Computed values

Task: estimate the r2SCAN result for Ag₆Ga in #166.
Answer: mean Bader charge (Ag) -0.04 e and mean Bader charge (Ga) 0.25 e

Task: estimate the r2SCAN result for Ag₉InGa₂ in #123.
Answer: mean Bader charge (Ag) -0.11 e, mean Bader charge (In) 0.44 e and mean Bader charge (Ga) 0.26 e

Q: What does r2SCAN give for Pd₂RhO₆ in #136?
A: The mean Bader charge (Pd) is 1.57 e, the mean Bader charge (Rh) is 1.77 e and the mean Bader charge (O) is -0.82 e.

Q: What does r²SCAN+rVV10 give for C₁₄H₈Cl₂N₂O in #2?
A: The mean Bader charge (C) is 0.17 e, the mean Bader charge (H) is 0.08 e, the mean Bader charge (O) is -0.78 e, the mean Bader charge (N) is -0.90 e and the mean Bader charge (Cl) is -0.22 e.

Q: What does r²SCAN+rVV10 give for FrTlS₄ in #1?
A: The mean Bader charge (Fr) is 0.83 e, the mean Bader charge (Tl) is 0.58 e and the mean Bader charge (S) is -0.35 e.

Task: estimate the r2SCAN result for Sc₃Mn₂Ga₉ in #71.
Answer: mean Bader charge (Sc) 1.49 e, mean Bader charge (Mn) 0.16 e and mean Bader charge (Ga) -0.53 e

Task: estimate the r2SCAN result for Na₇O₂I₃ in #139.
Answer: mean Bader charge (Na) 0.85 e, mean Bader charge (O) -1.62 e and mean Bader charge (I) -0.89 e

Q: What does r2SCAN give for Cr2Rh8Zn in C2/m?
A: The mean Bader charge (Cr) is 0.93 e, the mean Bader charge (Rh) is -0.29 e and the mean Bader charge (Zn) is 0.48 e.

Task: estimate the r2SCAN result for Li₇TaO₆ in #146.
Answer: mean Bader charge (Li) 0.88 e, mean Bader charge (Ta) 2.96 e and mean Bader charge (O) -1.52 e

Task: estimate the r2SCAN result for HoMnB4 in Pbam.
Answer: mean Bader charge (Ho) 1.67 e, mean Bader charge (Mn) 0.70 e and mean Bader charge (B) -0.59 e

Q: What does r²SCAN+rVV10 give for H2Te2O3F4 in Fdd2?
A: The mean Bader charge (H) is 0.67 e, the mean Bader charge (Te) is 2.62 e, the mean Bader charge (O) is -1.20 e and the mean Bader charge (F) is -0.75 e.

Task: estimate the r2SCAN result for Sr₂VS₄ in #62.
Answer: mean Bader charge (Sr) 1.58 e, mean Bader charge (V) 1.53 e and mean Bader charge (S) -1.17 e